Simulation summary

[SCAN] monoclinic Ir2Cu3Al3 (C2/m, monoclinic): DOS near EF (about ±0.2 eV) = 0.281 states/eV per atom